Computed values

When the aqueous cleavage of the Si-Si bond of Si(SiH3)(SnH3)(OH)-SiH3 (a cluster model of SiGeSn) by HF2⁻ (3 further explicit waters, etchant at 1 mol/L, associative path) is calculated with ωB97M-V/SMD//B3LYP-D4 (remark: this method missed its lab check), the G(first intermediate, adduct) − G(separated reactants) at 25 °C is 20.9 kJ mol⁻¹, the relative Gibbs energy ΔG of INT2 (bond cleaved, incoming group bound to the central atom, 25 °C, separated reactants as zero) is 66.6 kJ mol⁻¹ and the Gibbs free energy change at 25 °C from the isolated reactants to the third transition state (transfer of hydrogen) is 70.1 kJ mol⁻¹.